Simulation summary

According to r2SCAN meta-GGA, Ba₄PdIn [P2₁/m] has an electrons per atom (filled shells, Ba 5p) of 6.0, a band centre from the Fermi level (filled shells, Ba 5p) of -14.44 eV, an electrons per atom (filled shells, Pd 4d) of 9.7, a band centre from the Fermi level (filled shells, Pd 4d) of -2.83 eV, an electrons per atom (filled shells, In 5s) of 1.7 and a band centre from the Fermi level (filled shells, In 5s) of -4.89 eV.
At the r2SCAN meta-GGA level, Sc₄Ta₂Ge₃C₃ [C2/c] shows a band centre from the Fermi level (filled shells, Ge 4p) of -2.91 eV, an electrons per atom (filled shells, C 2p) of 3.4 and a band centre from the Fermi level (filled shells, C 2p) of -3.34 eV.
According to r2SCAN meta-GGA, the 119Sn Mössbauer spectrum of BaZnInSn2 [I-4m2] has an isomer shift against CaSnO3 or SnO2 (Sn) of 1.98 mm/s, a quadrupole splitting (Sn) of 0.62 mm/s, a field gradient Vzz (Sn) of 6.49 ×10²¹ V/m² and a field gradient's asymmetry (Sn) of 0.99.
According to HSE06 hybrid DFT, C₆H₁₃InO₃ [P1] has a calculated band gap of 5.2 eV.
At the r2SCAN+rVV10 level, K₂Sr₃I₈ [C2/m] shows a volume of 48 Å³ per atom.
At the r2SCAN meta-GGA level, the 193Ir Mössbauer spectrum of Sc4Ir2Au [R-3m] shows an isomer shift against Ir metal (Ir) of 2.31 mm/s.
At the r2SCAN+rVV10 level, Ba₃ZnGa [Cmcm] (remark: metallic, and in good metals electrons carry most of the heat) shows a bulk over shear modulus of 1.48, a longitudinal sound speed of 2.65 km/s, a transverse sound speed of 1.58 km/s, a mean sound speed of 1.75 km/s, a Debye temperature of 154 K and a minimum lattice thermal conductivity of 0.28 W/(m K).
At the r2SCAN meta-GGA level, Sr₂Ru₁₂P₇ [P6̄] shows an energy of formation of -0.7 eV per atom.
According to r2SCAN meta-GGA, Ag₄AuZn₅ [P4/mmm] has a wavelength (dip in reflectance) of 530 nm and a reflectance (dip in reflectance) of 57 %.
According to r2SCAN+rVV10, rubidium cadmium bromide (RbCdBr₃) [Pnma] has a gap slope with pressure of 42.1 meV/GPa, a calculated gap slope with log volume of -0.94 eV, a calculated least direct gap slope with log volume of -1.49 eV and a hydrostatic bulk modulus of 22.2 GPa.
According to r2SCAN+rVV10, CePuH2I4 [P-6m2] has an electron density of states mass of 6.3 m_e, an effective density of conduction states at 300 K of 3.9e+20 per cm³, a distance to the next conduction band of its spin of 0.11 eV, a hole density of states mass of 14 m_e, an effective density of valence states at 300 K of 1.3e+21 per cm³ and a distance to the next valence band of its spin of 0.39 eV.
At the r2SCAN meta-GGA level, Rh₂InSn₂ [Pmmn] shows a unscreened plasma energy of free electrons of 4.23 eV, a least unscreened plasma energy over polarisations of 3.37 eV, a lowest plasmon of 13.52 eV, a sunlight absorbed by an opaque piece of 43 %, a daylight through a 10 nm film of 26 % and a width of hyperbolic range of 0.00 eV.